Computed values

1. BiTl3S3 [R3m, #160]: r2SCAN+rVV10 theoretical band gap 1.39 eV
2. YNaTeSe [P3m1, #156]: r2SCAN+rVV10 net moment 0.00 μB/atom
3. GaZn2K3Sb3 [P31m, #157]: r2SCAN+rVV10 density 4.06 g/cm³, energy above competing phases 70 meV/atom, cohesive energy 2.36 eV/atom, states at Fermi level 0.25 per eV per atom
4. ThAcPS3 [P2_1/m, #11]: HSE06 theoretical band gap 0.71 eV